DFT results

r²SCAN+D3 run on Hf₁₈Te₁₇ [P4mm] finished: E_exfol = 32.8 meV/Å², exfoliation energy without dispersion correction = 7.2 meV/Å²
r²SCAN+rVV10 run on O₃SSi₂ [C2/m] finished: E_exfol = 6.8 meV/Å²
r²SCAN+rVV10 run on Cs₂Ge₁₅Ni₃₃ [P3̄m1] finished: E_exfol = 9.9 meV/Å²
r²SCAN+rVV10 run on F₄Nb₄O₁₂PbSn₃ [P1̄] finished: E_exfol = 34.9 meV/Å², exfoliation energy without dispersion correction = 18.3 meV/Å²
r²SCAN+D4 run on O₇STe₂ [Pmn2₁] finished: E_exfol = 43.7 meV/Å², exfoliation energy without dispersion correction = 29.5 meV/Å²
r²SCAN+D4 run on H2Si2O3 [R3m] finished: E_exfol = 7.6 meV/Å²
r²SCAN+rVV10 run on manganese thiocyanate (Mn(SCN)₂) [C2/m] finished: E_exfol = 13.8 meV/Å², exfoliation energy without dispersion correction = 3.4 meV/Å²
r²SCAN+D4 run on AlIrTe₄ [P2/m] finished: E_exfol = 33.4 meV/Å², exfoliation energy without dispersion correction = 18.8 meV/Å²